According to crystal optics for second-harmonic generation (r2SCAN's bands, shifted to HSE06's gap), NaInTeSe [I2<sub>1</sub>2<sub>1</sub>2<sub>1</sub>] has a minimum phase-matchable second-harmonic wavelength λ<sub>SH</sub> of 991 nm and a birefringence (λ = 1550 nm) of 0.048.